Calculated properties

Q: What does rev-vdW-DF2//r2SCAN+rVV10 give for Me2AlCl on Cl-terminated Ge(111) (one Cl per top-layer Ge atom) (molecular adsorbate, areal density 0.80 nm⁻²) (remark: not checked against measurements)?
A: The E_ad with ½ E([AlMe2Cl]2) as the gas-phase reference is 0.30 eV.

Q: What does r2SCAN+rVV10 give for AlMe3 adsorbed on hydroxylated β-Ga2O3(010), with 5.8 terminal OH and 5.8 bridging OH per nm² (molecular adsorbate, areal density 0.73 nm⁻²) (remark: not checked against measurements; at best metastable, as a reacted form is lower in r2SCAN+rVV10)?
A: The adsorption energy relative to half a TMA dimer in the gas phase is -1.01 eV.

Q: What does rev-vdW-DF2 give for H* on Ir(100) (H at its most stable site, 1.7 atoms/nm²) (remark: this method missed its lab check on pure metals; the real surface reconstructs, unlike this one; not fully relaxed)?
A: The ΔE_ads for ½ H2(g) + * → H* (negative if exothermic) is -0.65 eV.

Task: estimate the RPBE-D3//r2SCAN+rVV10 result for AlMe3 adsorbed on 4H-SiC(0001), with one H on each top Si atom (molecular adsorbate, areal density 1.02 nm⁻²) (remark: not checked against measurements).
Answer: adsorption energy relative to half a TMA dimer in the gas phase 0.02 eV